{"compound": "PtPdTe2", "space_group": "R3m, No. 160", "method": "r²SCAN", "remark": "doubtful: it includes the strain energy of another functional's geometry", "enthalpy of formation [eV atom⁻¹]": -0.34}
{"compound": "ordered NaO3I0.75Br0.25", "space_group": "R3, No. 146", "method": "GGA-PBEsol", "remark": "doubtful", "enthalpy of formation [eV atom⁻¹]": -0.96}